Within r2SCAN, BaAu₂Zn₂ (space group P4/nmm) is found to have a reflectance dip wavelength of 570 nm and a dip reflectivity R_dip of 57 %.
La₄W₃N₁₀ (space group I4/mmm) was studied in r2SCAN, where its reflectance dip wavelength equals 740 nm and its dip reflectivity R_dip equals 33 %.